DFT results

HSEsol run on Cd3S2Se (space group Cc) finished: calculated smallest valence-to-conduction band gap at the same k-point = 1.801 eV
DFT-LDA run on Si4C (space group I41/amd), As substituting for Si (next to 2 C), 1 in 40 finished: near-Fermi-level density of states (DOS, window half-width ≈ 0.4 eV) = 0.141 states/eV per atom
MACE-MPA-0+D3(BJ) (machine-learned potential) run on Ga₃Al₂As₄Sb (space group C2, #5) finished: volume = 23.9 Å³ per atom
HSE run on Rh₇Ni (space group Fm3̄m, #225), neutral Ni-site vacancy, simulation box of 32 atoms finished: near-Fermi-level density of states (DOS, window half-width ≈ 0.4 eV) = 0.840 states/eV per atom, spin polarization near the Fermi level = -11.99 %, total magnetic moment per cell = 10.38 μ_B, largest atomic spin magnetic moment = 1.373 μ_B
SevenNet-l3i5 (machine-learned potential) run on Ag₂InBS₄ (100) (space group I4̄, #82), 5.5 Å slab finished: γ_surf = 0.30 J m-2
r²SCAN run on WCr2 (space group P63/mmc), (10-10) surface, 8.2 Å film finished: γ_surf = 3.42 J m-2
Stillinger-Weber (force field) run on Cd₄Zn₆TeS₃Se₆ (space group Pm, #6) finished: polycrystalline shear wave velocity = 2.531 km s⁻¹, Debye temperature from elastic wave velocities = 289.7 K
r²SCAN run on KRuTeO₆ (space group P312, #149), neutral native K interstitial, 27-atom cell, chemical potentials of the pure elements (remark: not the ground state) finished: formation energy E_f = -2.96 eV
PET-OMat-S (machine-learned potential) run on Pt₂Ge (space group P31m, #157), Cd replacing Pt (10-fold site), site fraction 1/18 finished: ΔE_sub = 1.13 eV
GGA-PBEsol run on CaY₃Pt₈ (space group P3m1, #156) finished: near-Fermi-level density of states (DOS, window half-width ≈ 0.4 eV) = 0.622 states/eV per atom
HSE run on Ca₄LuB₃O₁₀ (space group Cm, #8), neutral O-site vacancy (site 5 of 6), simulation box of 36 atoms finished: calculated maximum bandgap in the neighbourhood of the Fermi energy = 3.592 eV, calculated energy gap between occupied and unoccupied states = 3.592 eV
DFT-LDA run on Ca₂PtP (010) (space group Amm2, #38), 6.4 Å slab finished: electron work function = 3.16 eV
HSE12s run on TaNi₄Al₅ (110) (space group P4/mmm, #123), 8.0 Å slab finished: electron work function = 4.64 eV
vdW-DF3-opt1 run on CaPdIn₂ (space group Cmcm, #63) finished: near-Fermi-level density of states (DOS, window half-width ≈ 0.2 eV) = 0.418 states/eV per atom
HSE run on hcp cobalt metal (0001) (space group P6₃/mmc, #194), 6.0 Å slab (remark: doubtful: the cells may be in different spin or electronic states, so their differences needn't come from the stated change) finished: near-Fermi-level density of states (DOS, window half-width ≈ 0.2 eV) = 0.370 states/eV per atom, spin polarization near the Fermi level = -41.06 %, largest atomic spin magnetic moment = 2.036 μ_B
r²SCAN run on VNi₈ (101) (space group I4/mmm, #139), 9.4 Å slab (remark: doubtful) finished: average nearest-neighbor distance ⟨dNN⟩ = 2.411 Å, film thickness measured between the outermost atomic centers = 8.245 Å, shortest interatomic distance = 2.386 Å
GAM run on Mg2Sc2Ir4B (space group I4/mmm), Sn substituting for Mg, 1 in 8 finished: near-Fermi-level density of states (DOS, window half-width ≈ 0.4 eV) = 0.316 states/eV per atom
HISS run on PtCuAl, film with its surfaces parallel to the (110) planes, thickness ≈ 8 Å, Co substituted for the outermost Cu (remark: doubtful) finished: electron work function = 4.38 eV
GGA-PBEsol run on NaCeSe2 (space group R-3m), (11-20) surface, 12.7 Å film finished: γ_surf = 0.74 J m-2
TASK run on ZrNbRu2 (space group Fm-3m), (110) surface, 4.5 Å film finished: electron work function = 3.64 eV
HSE run on In₃NP₂ (space group P3m1, #156), neutral N-site vacancy (site 2 of 2), simulation box of 36 atoms finished: total magnetic moment per cell = 1 μ_B, largest atomic spin magnetic moment = 0.075 μ_B
r²SCAN+rVV10 run on Mg2NiO4 (space group Imma), Pd substituting for Ni, 1 in 8 finished: ΔE_sub = 0.92 eV
SevenNet-0 (machine-learned potential) run on NiGe₄ (101) (space group P4/nbm, #125), 5.7 Å slab finished: γ_surf = 0.40 J m-2
DFT-LDA run on In₃P₂Sb (space group P2₁, #4), Sn replacing Sb, site fraction 1/4 (remark: doubtful: it includes the strain energy of another functional's geometry) finished: ΔE_sub = 0.54 eV
r²SCAN+rVV10 run on copper zinc tin sulphide (space group Pmn2₁, #31), Nb replacing Sn, site fraction 1/4 (remark: doubtful: it includes the strain energy of another functional's geometry) finished: ΔE_sub = -0.88 eV
HSE run on Ir₆Zn₅Ge (space group Cmmm, #65), neutral Zn-site vacancy (site 2 of 3), 36-atom cell, chemical potentials of the pure elements (remark: doubtful: it includes the strain energy of another functional's geometry) finished: formation energy E_f = 3.50 eV
mBJ run on YGaSe2 (space group R-3m), neutral Se-on-Ga antisite, 28-atom cell finished: total magnetic moment per cell = 3 μ_B, largest atomic spin magnetic moment = 1.430 μ_B
r²SCAN run on FeGaGe (space group Fddd, #70), Sn replacing Ge, doped with 25% tin finished: near-Fermi-level density of states (DOS, window half-width ≈ 0.4 eV) = 0.463 states/eV per atom, spin polarization near the Fermi level = -17.72 %, total magnetic moment per cell = 6.249 μ_B, largest atomic spin magnetic moment = 1.970 μ_B
HSE run on Zn₅S₂SeTe₂ (space group Cm, #8) finished: E_f = -0.77 eV atom⁻¹
r²SCAN+D3(BJ)-ATM run on Sc5C (space group R-3m), P substituting for C, 1 in 4 finished: near-Fermi-level density of states (DOS, window half-width ≈ 0.4 eV) = 1.251 states/eV per atom
SOGGA run on HMnCl₃ (space group P1̄, #2), 2D sheet, 1 layer thick (remark: not the ground state) finished: largest atomic spin magnetic moment = 4.438 μ_B
HSE run on ordered Cs₀.₅Li₂.₅Bi (space group P3m1, #156) finished: volume = 28.5 Å³ per atom